film of Si(111) on Si2N2O(010) by r2SCAN+rVV10 with HSE06 band edges => valence offset (film less substrate) 2.36 eV, conduction offset (film less substrate) -3.18 eV
Te in place of As at the interface of Pt(001) on GaAs(001), 1.56×10¹⁴ per cm² by HSE06 hybrid DFT (remark: a lone dopant may differ; an idealized interface; the same calculation in r2SCAN failed its lab check on Si and Ge) => energy relative to the main interface site (in place of As, in the interior of GaAs) 1.34 eV, energy relative to the main interface site (in place of As, in the fourth atomic layer of GaAs) 0.32 eV, energy relative to the main interface site (in place of As, in the second atomic layer of GaAs) 0.00 eV